[HISS] As_Ga defect near the HfO2-on-GaAs(110) interface, GaAs side of interface 2, 4.9 Å in, lower GaAs (110) face against HfO2, 4 As first neighbours (remark: one site in one model; a metastable level in HSE06; the same calculation in HSE06 missed its lab check): transition level above valence band of GaAs (-1/-2) = 1.13 eV
[TASK] V_As near the interface of coherently strained In0.5Ga0.5P on GaAs(001), d = 4.9 Å from interface 1 into GaAs, NN: 4 Ga (remark: one site in one model; a metastable level in HSE06; the defect moves or rebonds away from this site; not converged with the cell's size; the same calculation in HSE06 missed its lab check): transition level above valence band of GaAs (-1/-2) = 1.01 eV, transition level above valence band of GaAs (-2/-3) = 0.58 eV